Computed values

Compound & Theory & Remark & E_th (thermochemical, 0 K) [eV] \\
\hline
the gas-phase ion-pair formation e⁻ + Mo(MeCp)(CO)2(NO) → Mo(MeCp)(CO)2⁺ + NO⁻ + e⁻ & r²SCAN-D4//ωB97X-D3(BJ) & not checked against measurements; a ground state's spin is unsure & 10.38 \\